Simulation summary

We ran SevenNet-l3i5 (machine-learned potential) on SrAu₂Ag₂ (I4/mmm) and found that its bulk modulus B is 68 GPa.
We ran r2SCAN on the (11-20) surface of In2Ga2BAs5 (R3m) (4.0 Å film) and found that its ionization potential (IP) is 5.50 eV.
When MoSi2-type Ti₂Pd (I4/mmm) is calculated with AM05, the DOS within ~0.4 eV of EF is 0.796 states/eV per atom.
We ran r2SCAN+rVV10 on the (001) surface of Pd2AsSe (P21/c) (8.5 Å film) and found that its workfunction is 5.13 eV.
When a (10-10) slab of RbTlI₂ (R-3m) (8.7 Å film) is calculated with N12-SX, the ionization potential (IP) is 5.44 eV.
When Fe₄Pt₂Pd₃ (C2/m) is calculated with HLE17, the DOS within ~0.2 eV of EF is 0.687 states/eV per atom, the near-EF spin polarization is -73.65 % and the highest spin magnetic moment among all atomic sites is 3.202 μB.
We ran PBEsol on the (100) surface of AgCu4Al2 (I4/mmm) (6.0 Å film) and found that its calculated bandgap energy is 0.00 eV.
We ran vdW-DF2 on Co substituting for Ni in NbNi2Al5 (C2/m) (1 in 8) and found that its DOS within ~0.4 eV of EF is 0.316 states/eV per atom.
We ran PET-OMat-S (machine-learned potential) on Ga-site Zn (Zn_Ga) (next to 1 In, 2 S and 1 Se) in a sheet of In₃Ga₃SSe₅ (1 in 9) and found that its substitution energy is 0.22 eV.
We ran HSE06 on Sr substituting for Ca in Ba3Ca (C2/m) (1 in 8) and found that its DOS within ~0.4 eV of EF is 1.429 states/eV per atom.
We ran r2SCAN on Ni-site Pt (Pt_Ni) (next to 3 Sb) in La₂Ni₂SbP (P-6m2) (1 in 8) and found that its DOS within ~0.4 eV of EF is 0.494 states/eV per atom.
We ran r2SCAN+SOC on La₂ScPd₄Si₃ (P-4m2) and found that its DOS within ~0.4 eV of EF is 0.603 states/eV per atom.